First-principles data

Calculations on tetragonal ScZrRuCu in P4mm, #99 with hybrid DFT (HSE06) (remark: doubtful) yield a Fermi-surface average of vF of 5.066 10⁵ m/s.
With DFT (r2SCAN), we obtain for orthorhombic MgAl in Cmcm, #63 (remark: doubtful) a Fermi-surface average of vF of 10.14 10⁵ m/s.
With AM05+SOC, we obtain for tetragonal YZrInGa in P4mm, #99 (on the lattice of ScZrInGa) (remark: doubtful) a Fermi-surface average of vF of 2.951 10⁵ m/s.
Calculations on cubic Zr₃Zn in Pm3̄m, #221 with DFT-PBEsol (remark: doubtful) yield a Fermi-surface average of vF of 2.909 10⁵ m/s.